First-principles data

compound  symmetry  case  method  remark  result
HfSiO4  I41/amd  N on O's site, net spin 1 μB at charge +2 and 0 μB at charge +1, in a metastable form at charge +1  r²SCAN  one charge is never the lowest (negative U); the same atoms are lower as another defect; such energies were too low in their lab check  vertical emission energy for recombination of a conduction band electron with the defect in charge state +2 4.11 eV; E_opt (vertical), hole photoionization to the valence band from charge +2 1.88 eV
A-lanthana  -  point defect Ti_La, M_tot = 1 μ_B at q = 0, M_tot = 0 μ_B at q = -1, metastable state at q = 0  HSE06  the spin is unsure; a lower electronic state was found; the host also self-traps holes; such energies were too low in their lab check  vertical emission energy for radiative hole capture at charge state -1 3.40 eV
4H-silicon carbide  P6_3mc, #186  F_i–F_C, quasi-cubic C site, spin moment 1 μB in charge state +1 and 0 μB in charge state 0  HISS  such values missed their lab check  vertical emission energy for recombination of a conduction band electron with the defect in charge state +1 0.28 eV; E_abs for electron photoemission to the conduction band from q = 0 (vertical) 0.58 eV; vertical emission energy for radiative hole capture at charge state 0 3.10 eV; E_opt (vertical), hole photoionization to the valence band from charge +1 3.40 eV
silicon (Si)  -  Sn_Si–Ga_Si, net spin moment: 0 μB for charge +1, 1 μB for charge 0  HISS  one charge would lose its carrier to a band; such values missed their lab check  vertical emission energy for recombination of a conduction band electron with the defect in charge state +1 1.34 eV; E_opt (vertical), hole photoionization to the valence band from charge +1 0.08 eV
C  Fd-3m  interstitial C, net spin 1 μB at charge +1 and 0 μB at charge 0  DD-r²SCAN  a lower electronic state was found; the spin is unsure; may be a broken-symmetry spin state; such values missed their lab check  vertical emission energy for recombination of a conduction band electron with the defect in charge state +1 4.36 eV; E_abs for electron photoemission to the conduction band from q = 0 (vertical) 4.77 eV; vertical emission energy for radiative hole capture at charge state 0 0.82 eV; E_opt (vertical), hole photoionization to the valence band from charge +1 1.23 eV
rutile SnO2  P42/mnm  Ca on Sn's site, net spin 3 μB at charge +1 and 2 μB at charge 0  HISS  the spin is unsure; such values missed their lab check  vertical emission energy for recombination of a conduction band electron with the defect in charge state +1 1.71 eV; E_opt (vertical), hole photoionization to the valence band from charge +1 2.34 eV
o-hafnia  Pca2_1, #29  point defect N_O, O site with Hf coordination number 3 and average bond distance 2.10 Å, supercell moment 0 μB for charge +1, 1 μB for charge 0  HSE06  a lower electronic state was found; such energies were too low in their lab check  vertical emission energy for recombination of a conduction band electron with the defect in charge state +1 0.10 eV; E_opt (vertical), hole photoionization to the valence band from charge +1 5.99 eV
aluminum nitride (AlN)  -  point defect N_i, net spin moment: 1 μB for charge 0, 0 μB for charge -1  r²SCAN  such energies were too low in their lab check  vertical emission energy for recombination of a conduction band electron with the defect in charge state 0 1.52 eV; E_abs for electron photoemission to the conduction band from q = -1 (vertical) 3.93 eV; vertical emission energy for radiative hole capture at charge state -1 0.98 eV; E_opt (vertical), hole photoionization to the valence band from charge 0 3.39 eV
monoclinic gallium(III) oxide  -  H_i–C_O, O site type: 3 × Ga at mean 1.91 Å, spin polarization 0 μB at q = +3 and 1 μB at q = +2, metastable minimum used for q = +3  DD-r²SCAN  it has rearranged away from the named sites; one charge is never the lowest (negative U); the host also self-traps holes; such values missed their lab check  vertical emission energy for radiative hole capture at charge state +2 0.83 eV; E_opt (vertical), hole photoionization to the valence band from charge +3 4.11 eV
HZO (HfZrO4)  Pc, #7  point defect Au_Hf, net spin moment: 0 μB for charge -1, 1 μB for charge -2  DD-r²SCAN  the host also self-traps holes; such values missed their lab check  vertical emission energy for radiative hole capture at charge state -2 1.96 eV; E_opt (vertical), hole photoionization to the valence band from charge -1 4.62 eV
α-quartz silica  -  F_i–Hf_Si, M_tot = 0 μ_B at q = +1, M_tot = 1 μ_B at q = 0, metastable state at q = +1  DD-r²SCAN  the same atoms are lower as another defect; a lower electronic state was found; such values missed their lab check  vertical emission energy for recombination of a conduction band electron with the defect in charge state +1 3.65 eV; E_opt (vertical), hole photoionization to the valence band from charge +1 6.94 eV
m-zirconium dioxide  -  point defect Sr_Zr, net spin moment: 1 μB for charge -1, 0 μB for charge -2  DD-r²SCAN  one charge is never the lowest (negative U); such values missed their lab check  vertical emission energy for recombination of a conduction band electron with the defect in charge state -1 2.85 eV
rutile titanium dioxide  -  point defect Mo_Ti, net spin moment: 0 μB for charge +2, 1 μB for charge +1  HISS  depends on the cell's size; the host also self-traps holes; such values missed their lab check  vertical emission energy for radiative hole capture at charge state +1 1.26 eV; E_opt (vertical), hole photoionization to the valence band from charge +2 3.64 eV
corundum (aluminum oxide)  -  point defect W_i, net spin moment: 1 μB for charge +5, 0 μB for charge +4  HISS  one charge is never the lowest (negative U); the same atoms are lower as another defect; it has rearranged away from the named sites; a lower electronic state was found; an unsure charge correction; such values missed their lab check  vertical emission energy for recombination of a conduction band electron with the defect in charge state +5 4.39 eV; E_abs for electron photoemission to the conduction band from q = +4 (vertical) 8.11 eV; vertical emission energy for radiative hole capture at charge state +4 1.34 eV; E_opt (vertical), hole photoionization to the valence band from charge +5 5.05 eV